Simulation summary

compound & symmetry & theory & result \\
\hline
UC₁₀O₂N₂H₁₀Cl₄ & P1̄, no. 2 & r2SCAN+rVV10 & magnetic moment 0.00 μB/atom \\
Ni$_5$AuSe$_8$ & F-43m & r2SCAN & nearest neighbours (Ni–Se) 2.35 Å; nearest neighbours (Au–Se) 2.48 Å \\
CrTi(PO$_4$)$_3$ & P1 & r2SCAN+U & electrons per atom (filled shells, Cr 3d) 3.9; band centre from the valence band top (filled shells, Cr 3d) -3.93 eV; electrons per atom (filled shells, Ti 3d) 1.9; band centre from the valence band top (filled shells, Ti 3d) -4.09 eV; electrons per atom (filled shells, P 3p) 1.0; band centre from the valence band top (filled shells, P 3p) -5.28 eV \\
V6Mn5Ni & Immm & r2SCAN + spin-orbit coupling & orbital moments (spins along a, Ni) 0.010 μB; orbital moments (spins along b, Ni) 0.010 μB \\